DFT results

We ran DFT (PBEsol) on Al3NAs2 (I-4m2) (+3% biaxial strain in the (001) plane) and found that its strain energy is 13.16 meV per atom and its average in-plane stress (σ_xx + σ_yy)/2 (tensile > 0) is 3.954 GPa.